Crystal, System, Theory, Remark, Quadrupole coupling C_Q of ¹⁷O [MHz]
amorphous InGaZnO4 of low density (5.53 g/cm³), "O atom (bonded to 3 Ga at 1.88 to 1.93 Å), defect-free, quenched sample 7", r2SCAN with semicore states, such values missed their lab check; a learned potential made the glass, 5.14